First-principles data

We ran r²SCAN+SOC on the (110) Pd8SbSe2 surface (C2/m) (7.7 Å film) and found that its calculated band gap is 0.00 eV.